crystal	space group	case	functional	remark	result
Mn5Si3-type Zr5Si3	No. 193	Pt replacing Si, 1 in 12	r2SCAN+rVV10	-	substitutional energy 0.6 eV
RhPtGe2 (0 1 0) surface	No. 31	11.1 Å film	mBEEF	-	N(E) within ~0.2 eV of EF 0.532 states/eV per atom
La2YScO6	R3	Ba substituting for La (site 2 of 2), 1 in 6	PBEsol+U	-	calculated largest Eg near the Fermi energy 3.770 eV; calculated E_gap (HOMO-LUMO) 0.000 eV
Mg4In4Sn	No. 139	-	r2SCAN+SOC	-	volume per atom 23 Å³ per atom
Ti4CSb2P	No. 164	neutral O in an interstitial position, 32-atom cell	TPSS	-	N(E) within ~0.4 eV of EF 0.570 states/eV per atom
KSnFI2	No. 11	sheet, 1 layer	rVV10	-	formation energy per atom -1.7 eV per atom
Ba3Au4 (0 1 0) surface	No. 71	11.7 Å film	r2SCAN	-	N(E) within ~0.2 eV of EF 0.541 states/eV per atom
Co3B (tricobalt boride)	No. 62	(1 0 0) surface, 5.1 Å film	HSE06	-	N(E) within ~0.2 eV of EF 0.207 states/eV per atom; spin polarisation in the vicinity of the Fermi level -11.92 %; largest single-site spin moment (m_max) 2.168 μB
NaIO3 (sodium iodate)	No. 62	neutral missing O atom (site 2 of 2), 40-atom cell, from the pure elements	HSE06	doubtful: two programs disagree under PBEsol	energy of formation 1.7 eV
TiCu3S4	I-42m	neutral Cu vacancy (site 2 of 2), 32-atom cell, from the pure elements	PBEsol	-	energy of formation 1.5 eV
Hf2WIrO8	No. 65	neutral B in an interstitial position, 24-atom cell	r2SCAN+D3(BJ)	doubtful	net spin magnetisation per cell 1 μB; largest single-site spin moment (m_max) 0.222 μB
GdPd2In	Fm-3m	(110) surface, 9.5 Å film	HISS	-	calculated bandgap 0.0 eV